Calculated properties

LDA run on NaCrSe2 in R3m finished: hole eff. mass (directional harmonic avg.) = 3.951 mₑ, max. atomic spin moment m_s = 3.362 Bohr magnetons; vs experimental value: NaCrSe2 (R-3m): ordered moment 2.3 μB (for Cr, neutron diffraction)
N12 run on TlCdBr3 in Pnma finished: calculated direct band gap = 2.728 eV
PBEsol run on GaAl3P2Sb2 in Cm, (010) facet, slab thickness = 10.3 Å finished: ionization potential (IP) = 5.17 eV
SG4 run on In2Ga2Al2P3N3 in Pmm2 finished: calculated energy gap = 0.00 eV
WC run on D019 WIr3, W-site Ru (Ru_{W}), 1 out of 6 finished: N(E) within ~0.4 eV of E_F = 0.710 states/eV per atom
MACE-MPA-0 (machine-learned potential) run on L12 PtNi3, Pt-site Fe (Fe_{Pt}), 1 out of 8 finished: substitution energy E_sub = -0.07 eV
HSEsol run on HfTaS2Se2 in Cm, sheet, 2 layers finished: N(E) within ~0.2 eV of E_F = 0.309 states/eV per atom
GAM run on FeCoPt6 in Fm-3m finished: calculated energy gap = 0.00 eV
LAK run on Mo2RuTe4 in P-1 finished: calculated direct band gap = 0.273 eV
PBEsol run on BaTiNiP2 in I-4m2, neutral Ni-on-P antisite, 25-atom cell, from the pure elements finished: E_f = 3.20 eV
r2SCAN run on Sc3CoIn2 in P4/mmm (remark: doubtful) finished: V/N = 20.3 Å³ per atom
r2SCAN run on SrNi2Si2N in I4/mmm finished: a = 3.827 angstrom, lattice parameter c = 11.83 angstrom
HSE06 run on Au5Cu7 in C2/m, neutral Au vacancy (V_{Au}) (next to 2 Au and 10 Cu), calculated in a cell of 36 atoms finished: N(E) within ~0.4 eV of E_F = 0.230 states/eV per atom
HSE06 run on Cr4AuGaC2 in P-6m2, neutral C vacancy (V_{C}), supercell size: 32 atoms, reference: pure elements (remark: doubtful: it includes the strain energy of another functional's geometry) finished: E_f = 0.51 eV
vdW-DF-C09 run on LiTiP2O7 in P21, Ge substituting for P (site 2 of 2), 1 in 8 finished: calculated largest E_g near the Fermi energy = 3.248 eV, calculated gap between the highest occupied and lowest unoccupied levels = 0.000 eV
MACE-MPA-0 (machine-learned potential) run on MgYAg2 in P4/mmm finished: B_0 = 52 GPa